Calculated properties

rhombohedral YTiO$_3$ (R$\bar{3}$, #148) (double counting: following, bands: pbesol, kelvin: 600) was studied in PBEsol+DMFT at 600 K, paramagnetic, where its theoretical energy gap of the paramagnetic state from dynamical mean-field theory equals 0.8 eV, its largest screened local moment along one axis from paramagnetic DMFT equals 0.95 Bohr magnetons and its largest single-axis instantaneous local moment from dynamical mean-field theory equals 1.31 Bohr magnetons. When YTiO3 (Pnma) is measured, the band gap is 1.0 eV (Mott gap, approximate).